Computed values

- Sc2RuAl in Fm-3m: r²SCAN volume 17.8 Å³ per atom
- ordered LiMg0.5Cd0.5N in R3m, at the lattice parameters of Li2MgZnN2: r²SCANh theoretical band gap 2.10 eV
- aluminum gallium antimonide (Al2GaSb3) in R3: MACE-MPA-0 (machine-learned potential) volume 29.9 Å³ per atom
- Li-Ca-Ru-Ga compound LiCaRuGa3 in R3m, (0001) biaxial strain, ε = -0.75%: r²SCAN lattice constant a 5.403 Å, lattice constant c 12.34 Å, density 5.704 g/cm³, mean distance to the nearest neighbour 2.702 Å, shortest distance from Ca to its first shell of neighbours 3.037 Å, longest distance from Ca to its first shell of neighbours 3.241 Å
- ordered AgAl0.5Ga0.5S2 in I-4: r²SCAN+D3(BJ)-ATM mean electron mass 0.22 electron masses
- cesium cadmium sulfide (Cs2CdS2) in Ibam, (010) biaxial strain, ε = -0.8%: HSE theoretical smallest direct gap 3.408 eV
- Cu2HgPbS4 in I-42m: WC (remark: without LO-TO splitting) top optical phonon 299 cm⁻¹
- Mg2Hg2Te3Se in Cm: HSE mean distance from Se to its 4 nearest neighbours 2.649 Å, mean distance from Te to its 4 nearest neighbours 2.812 Å